Simulation summary

Ca$_{2}$ZrSnS$_{6}$ (space group #14) / DFT-r2SCAN (remark: doubtful: it includes the strain energy of another functional's geometry) / formation energy per atom: -1.60 eV/atom
Ba$_{2}$Cu$_{4}$Zn$_{5}$ (space group #12) / DFT-HSE06 (remark: doubtful: it includes the strain energy of another functional's geometry) / formation energy per atom: -0.08 eV/atom
In12Se3S (space group R-3m) / DFT-r2SCAN / formation energy per atom: -0.28 eV/atom
RbTlI$_{2}$ (space group #166) / DFT-PBEsol / formation energy per atom: -1.19 eV/atom
Hf3Cu4SiGe (space group P-6) / DFT-HSE06 (remark: doubtful: it includes the strain energy of another functional's geometry) / formation energy per atom: -0.49 eV/atom
Ag3InTiSe4 (space group P-43m) / DFT-HSE06 / formation energy per atom: -0.60 eV/atom
VMoPt$_{12}$Pd$_{2}$ (space group #139) / LAK (remark: doubtful: it includes the strain energy of another functional's geometry) / formation energy per atom: -0.22 eV/atom
Ga2AlNP2 (space group P3m1) / DFT-PBEsol / formation energy per atom: -0.33 eV/atom
TaSn$_{2}$S$_{3}$Te$_{3}$ (space group #8) / PET-OMAD-S (machine-learned potential) (remark: doubtful: it includes the strain energy of another functional's geometry) / formation energy per atom: -0.37 eV/atom
NbF$_{4}$ (space group #139) / SevenNet-l3i5 (machine-learned potential) (remark: doubtful: it includes the strain energy of another functional's geometry) / formation energy per atom: -2.86 eV/atom
Mn$_{3}$CoSi (space group #198) / DFT (LDA) (remark: doubtful: it includes the strain energy of another functional's geometry) / formation energy per atom: -0.27 eV/atom
In$_{3}$Ga$_{2}$Sn$_{2}$ (space group #12) / MS0 (remark: doubtful: it includes the strain energy of another functional's geometry) / formation energy per atom: 0.05 eV/atom